We ran RPBE//rev-vdW-DF2 on the elementary step *ZnCl → *Zn + *Cl on Ru(0001) and found that its barrier height from the adsorbed reactant to the transition state is 0.35 eV.